When Au substituting for Si, plus added H, near the interface of the HfO2/SiO2 stack on Si0.75Ge0.25(001) strained to Si (3.0 Å beneath interface 1 in Si0.75Ge0.25, upper (001) Si0.75Ge0.25–SiO2 interface) is calculated with r2SCAN meta-GGA (remark: one site in one model; not checked against measurements), the H dissociation energy to an interstitial site 6.6 Å into Si0.75Ge0.25, EF at EV of Si0.75Ge0.25 (positive if bound) is 1.07 eV, the binding energy (positive if bound) relative to interstitial H 6.6 Å into the Si0.75Ge0.25, Fermi level at mid-gap of Si0.75Ge0.25 is 1.18 eV and the H binding energy, interstitial reference 6.6 Å into the Si0.75Ge0.25 (positive = bound), n-type limit with EF at the Si0.75Ge0.25 CBM is 0.82 eV.